DFT results

L21 VNi2Ga; DFT-PBEsol; density of states within about 0.4 eV of the Fermi level: 1.045 states/eV per atom
HfSnPtS6, Sb_Pt defect in a sheet, 1 of 4 replaced; WC (remark: doubtful: it includes the strain energy of another functional's geometry); substitution energy: 0.9 eV
Hf3ZrO8 (Pm), N_O defect (site 2 of 8), 1 of 16 replaced; BEEF-vdW; net spin moment of the cell: 0.999 μB; largest spin moment on one atom: 0.514 μB
YMnCo4 (F-43m), Re_Mn defect, 1 of 4 replaced; rev-vdW-DF2 (remark: doubtful: it includes the strain energy of another functional's geometry); substitution energy: 1.1 eV
NiBiSe, (001)-oriented film, approx. thickness 9 Å, In instead of the outermost Bi; BEEF-vdW; density of states within about 0.2 eV of the Fermi level: 0.569 states/eV per atom
AlPSe3 (C2/m), neutral Se-on-P antisite, 30-atom cell; DFT (LDA) (remark: doubtful); net spin moment of the cell: 0.000 μB; largest spin moment on one atom: 0.000 μB
Ba2AgZn4Al3 (P-4m2); DFT-r2SCAN; density of states within about 0.4 eV of the Fermi level: 0.474 states/eV per atom
V12Ir3Rh (Fm-3); mBEEF; calculated band gap: 0.0 eV